Computed values

SrCoSi in P4/nmm, no. 129 by DFT (r2SCAN) → phonon-limited resistivity at 300 K along the best direction in r2SCAN 15.28 μΩ cm, ratio of the highest to the lowest resistivity by direction in r2SCAN 1.31, phonon-limited resistivity at 77 K by Ziman's formula in r2SCAN 2.50 μΩ cm, rise of the phonon-limited resistivity with temperature at 300 K in r2SCAN 0.38 % per K, Drude lifetime of the electrons at 300 K in r2SCAN 25.0 fs, plasma energy in r2SCAN 3.29 eV
Ag2AlBS4 in P2221 by DFT (r2SCAN) → density 4.25 g/cm³, energy above competing phases 41 meV/atom, cohesive energy 4.02 eV/atom